DFT results

[PBE0-D3(BJ)] gas-phase reaction ReCp(CO)2(NCMe) → ReCp(CO)(NCMe) + CO, NCMe: acetonitrile: Re-C distance to the leaving ligand in the reactant = 1.891 Å, total Wiberg-Mayer bond order to the leaving ligand = 1.25, relaxed force constant of the bond that breaks = 407 N/m, Bader charge on the leaving ligand in the reactant = -0.38 e, electronic dissociation energy to unrelaxed fragments = 342 kJ/mol